DFT results

r2SCAN run on PdFe2Te4 (C2/m) (remark: doubtful) finished: volume = 22.9 Å^3/atom
PBEsol run on Mo3Nb7 (C2/m) finished: volume = 16.7 Å^3/atom